formula & space group & system & functional & remark & result \\
\hline
NbPd$_2$ & Immm, no. 71 & - & r2SCAN & - & N(E) within ~0.2 eV of E$_F$ 0.592 states/eV per atom; average electron speed at the Fermi level 5.687 10⁵ m/s \\
La2InO2 & I4/mmm & -1.6% biaxial strain in the (001) plane & LDA & - & N(E) within ~0.2 eV of E$_F$ 0.825 states/eV per atom \\
PdAgSn & P4mm, no. 99 & at 4 GPa & vdW-DF-cx & - & N(E) within ~0.2 eV of E$_F$ 0.297 states/eV per atom \\
C15 CaPt$_2$ & Fd$\bar{3}$m, no. 227 & - & LDA & - & N(E) within ~0.2 eV of E$_F$ 0.712 states/eV per atom \\
Zr5Te4 & I4/m & -4.5% biaxial strain in the (001) plane & revTPSS & - & N(E) within ~0.2 eV of E$_F$ 0.584 states/eV per atom \\
HfTi$_5$Si$_4$ & P4/m, no. 83 & - & LDA & - & N(E) within ~0.2 eV of E$_F$ 0.812 states/eV per atom \\
NbMoWSSe$_5$ & Cm, no. 8 & +2.4% biaxial strain in the (001) plane & r2SCAN+D3(BJ) & - & N(E) within ~0.2 eV of E$_F$ 0.304 states/eV per atom; strain energy per atom 15.04 meV per atom; avg. in-plane stress (+ = tension) 4.979 GPa \\
palladium disulfide (PdS$_2$) & Pnnm, no. 58 & - & PBEsol & - & N(E) within ~0.2 eV of E$_F$ 0.527 states/eV per atom \\
Sn$_4$C$_2$TeSe & P$\bar{6}$m2, no. 187 & at 6 GPa & r2SCAN+SOC & doubtful & N(E) within ~0.2 eV of E$_F$ 0.360 states/eV per atom \\
Cu$_3$SiTe$_4$ & I$\bar{4}$2m, no. 121 & - & r2SCAN & - & N(E) within ~0.2 eV of E$_F$ 0.450 states/eV per atom \\
AgSn4 & Ccce & - & v2-sregTM & doubtful & N(E) within ~0.2 eV of E$_F$ 0.469 states/eV per atom \\
Pt3Zn4 & R-3m & - & PBEsol & - & N(E) within ~0.2 eV of E$_F$ 0.360 states/eV per atom; shear modulus (VRH average) 35.35 GPa; VRH-averaged elastic modulus E 98.76 GPa; elastic stiffness coefficient c$_{11}$ 238.8 GPa; elastic stiffness coefficient c$_{12}$ 143.9 GPa; elastic stiffness coefficient c$_{13}$ 114.7 GPa \\
W$_5$Cr$_4$ & I4/mmm, no. 139 & - & LDA & - & N(E) within ~0.2 eV of E$_F$ 0.588 states/eV per atom \\
Nb$_6$GaBi & Pm$\bar{3}$, no. 200 & - & SCAN & doubtful: the average over energy may be far from the value at the Fermi level itself, and can even change the other way & N(E) within ~0.2 eV of E$_F$ 1.335 states/eV per atom \\
Y$_2$AuMg & Fm$\bar{3}$m, no. 225 & on the lattice of Y2AuZn & r2SCAN & - & N(E) within ~0.2 eV of E$_F$ 0.659 states/eV per atom; average electron speed at the Fermi level 4.234 10⁵ m/s; shear modulus (VRH average) 33.72 GPa; VRH-averaged elastic modulus E 89.81 GPa; elastic stiffness coefficient c$_{11}$ 115.2 GPa; elastic stiffness coefficient c$_{12}$ 75.77 GPa \\
Zr$_3$PtGa$_5$ & P$\bar{6}$2m, no. 189 & - & PBEsol & - & N(E) within ~0.2 eV of E$_F$ 0.551 states/eV per atom \\